First-principles data

NpRu₂Si₂ (space group I4/mmm, no. 139), (100) facet, film thickness 4.1 Å by PBEsol (remark: doubtful: the result may have an error that comes from the set-up or the analysis) → maximum site-projected spin moment 3.346 Bohr magnetons
Mg₂ZrTiN₄ (space group P2/m, no. 10), Si on the N site (Si_N) (next to 3 Mg, 1 Ti and 2 Zr), 1/16 substitution by r2SCAN → energy of substitution 7.3 eV
brownmillerite Sr₂In₂O₅ by HSE06 → computed largest energy gap near the Fermi level 2.319 eV, computed ε(lowest unoccupied) − ε(highest occupied) 2.319 eV
AgSb₃ (space group R3̄m, no. 166) by PBEsol → ΔEf 0.1 eV per atom